- tetragonal EuBi2O4Br [P4/mmm, no. 123]: r2SCAN shifted to the HSE06 gap computed onset above band gap 0.97 eV, onset of direct absorption at 10 per μm 3.43 eV, direct absorption at 589 nm 0.00 per μm, efficiency of an ideal solar cell 0.5 μm thick by direct absorption 6.6 %
- orthorhombic LaAsSe [Cmce, no. 64]: r2SCAN+rVV10 reflectance (450 nm) 36 %, reflectance (550 nm) 34 %, reflectance (633 nm) 38 %, reflectance (650 nm) 38 %
- rhombohedral Mn2Co4GaSi [R-3m, no. 166]: DFT-r2SCAN electrons per atom (filled shells, Mn 3d) 5.8, band centre from the Fermi level (filled shells, Mn 3d) -2.31 eV, electrons per atom (filled shells, Co 3d) 8.0, band centre from the Fermi level (filled shells, Co 3d) -1.88 eV, electrons per atom (filled shells, Ga 4s) 1.2, band centre from the Fermi level (filled shells, Ga 4s) -7.69 eV
- HfVP [Pnma]: DFT-r2SCAN states at the Fermi level 0.42 per eV per atom
- trigonal KLiNpBr6 [P-31c, no. 163]: r2SCAN+U computed least direct gap 2.10 eV, computed band gap with spin-orbit coupling 1.93 eV
- cubic K2HgZnF6 [Fm-3m, no. 225]: DFT-HSE06 computed least direct gap 3.72 eV, computed band gap with spin-orbit coupling 3.65 eV, computed least direct gap with spin-orbit coupling 3.65 eV
- V2Zn3 [I4/mmm]: DFT-r2SCAN resistivity times mean free path along worst axis 26.7 ×10⁻¹⁶ Ω m²
- tetragonal Sr2Ag4Zn3Ga [P-4m2, no. 115]: DFT-r2SCAN colour CIELAB (L*) 91, colour CIELAB (a*) -1, colour CIELAB (b*) 2, colour CIELAB (C*) 2
- orthorhombic Sr3ZnGe2 [Pnma, no. 62]: DFT-r2SCAN electrons per atom (filled shells, Zn 3d) 10, band centre from the Fermi level (filled shells, Zn 3d) -7.56 eV, electrons per atom (filled shells, Ge 4s) 1.7, band centre from the Fermi level (filled shells, Ge 4s) -7.95 eV, electrons per atom (filled shells, Ge 4p) 4.3, band centre from the Fermi level (filled shells, Ge 4p) -1.51 eV
- C20H22O4 [C2]: DFT-HSE06 computed band gap 2.87 eV
- cubic CaCu3Ga2Ru2O12 [Pn-3, no. 201]: r2SCAN+U highest NQR line (Ru) 3.01 MHz, field gradient Vzz (O) -7.80 ×10²¹ V/m², field gradient's asymmetry (O) 0.63, quadrupole coupling size (O) 4.83 MHz, highest NQR line (O) 1.36 MHz
- rhombohedral Ni17S18 [R-3m, no. 166]: DFT-r2SCAN formation energy -0.46 eV/atom
- tetragonal Mo8Mn [I4/mmm, no. 139]: DFT-r2SCAN volume 15.4 Å³/atom
- tetragonal La7GeBi2N2 [I4/mmm, no. 139]: r2SCAN+rVV10 states at the Fermi level per eV per atom of its element (La 5d) 1.02, states at the Fermi level per eV per atom of its element (La 4f) 0.13, states at the Fermi level per eV per atom of its element (Ge 4s) 0.010, states at the Fermi level per eV per atom of its element (Ge 4p) 0.22, states at the Fermi level per eV per atom of its element (Bi 6s) 0.006, states at the Fermi level per eV per atom of its element (Bi 6p) 0.12
- trigonal Cs2LiGaF6 [P-3m1, no. 164]: DFT-r2SCAN field gradient Vzz (F) 7.93 ×10²¹ V/m², field gradient's asymmetry (F) 0.25
- triclinic Ba3La7Cr7Ti3O30 [P1, no. 1]: r2SCAN+U elastic constant (C44) 78.1 GPa, elastic constant (C55) 98.0 GPa, elastic constant (C66) 107 GPa, elastic constant (C14) 0.3 GPa, elastic constant (C15) 0.2 GPa, elastic constant (C16) -0.4 GPa